Task: estimate the MACE-MPA-0 (machine-learned potential) result for HfSc3N4 (Pm-3m) (under uniaxial strain of +3% in the [001] direction, other dimensions fixed) (remark: without LO-TO splitting).
Answer: highest optical phonon frequency at Γ 495 1/cm

Task: estimate the PBEsol result for MgAl2 (I4/mmm) (at a pressure of 4 GPa) (remark: without LO-TO splitting).
Answer: highest optical phonon frequency at Γ 281 1/cm